With ωB97M-V//ωB97X-D3(BJ), we obtain for the gas-phase dissociation TaHF2 → TaHF + F (remark: not checked against measurements; a ground state's spin is unsure) a BDE at 0 K of 6.94 eV.
With r²SCAN, we obtain for silicon-site rhenium (ReSi) in low quartz (silica) (net spin 2 μB at charge +1 and 1 μB at charge 0) (remark: such values missed their lab check) a reorganization energy in charge state +1, from the optimized geometry of charge state 0 of 1.30 eV, a SHR in charge state +1, from the geometry of charge state 0 of 48, an effective phonon energy ħΩ in charge state +1, along the +1/0 configuration coordinate of 21 meV, a reorganization energy in charge state 0, from the optimized geometry of charge state +1 of 1.52 eV, a SHR in charge state 0, from the geometry of charge state +1 of 45 and an effective phonon energy ħΩ in charge state 0, along the +1/0 configuration coordinate of 28 meV.